First-principles data

| Compound | Symmetry | Case | Method | Remark | Result |
|---|---|---|---|---|---|
| α-Al2O3 | R-3c | Mg on Al's site, net spin 2 μB at charge +1 and 1 μB at charge 0 | HSE | - | mass-weighted displacement ΔQ between charge states +1 and 0 1.83 amu^½ Å; maximum displacement of any atom between the q = +1 and q = 0 geometries 0.23 Å |
| In-Ga-Zn oxide (amorphous, 1:3:2 metal atomic ratio) | - | Zn atom (neighbours O at 1.87, 1.92, 1.97 and 2.30 Å; nearest metal Ga at 2.87 Å; 2.61 Å from the defect) at an O vacancy (charge +2; the missing O was bonded to 2 Ga and 1 Zn; nearest metals Ga at 1.9 Å, Zn at 2.6 Å, Ga at 2.6 Å, Ga at 3.3 Å and Zn at 3.4 Å) | HSE06 on r²SCAN geometries | such values missed their lab check; a learned potential made the glass | ⁶⁷Zn NMR quadrupolar coupling parameter C_Q 34.0 MHz; electric-field-gradient (EFG) asymmetry η 0.63 |
| reaction Cu(hfac)2* → Cu(CF3C(O)CC(CF3)O)(hfac)* + H* on Al/Cu-terminated η2-CuAl(001) (axes b < c < a) | - | hfac: hexafluoroacetylacetonate | harmonic transition-state theory on optB88-vdW//rev-vdW-DF2 | the same calculation in rev-vdW-DF2 missed its lab check on barriers; it probably has a faster way to split; only an estimate, as no saddle converged; further bonds break past the saddle | lg(k_fwd/s⁻¹) at 200 °C 3.4; lg(k_fwd/s⁻¹) at 300 °C 5.1; lg(k_fwd/s⁻¹) at 400 °C 6.3; common logarithm of the rate constant of the back reaction in s⁻¹ per site, at 300 °C and unit coverages 2.1; log₁₀ of the surface reaction probability per collision from the gas phase at 300 °C 0.0 |
| initially bare VN(100), after replacing 1.5 N per nm² by 3 Cl each | - | 0.67 nm² cell | r²SCAN+rVV10 | its electronic state is in doubt | mean Bader charge per added chlorine atom bonded to 1 V -0.56 e; mean Cl-V bond length for added Cl bonded to 1 V 2.231 Å |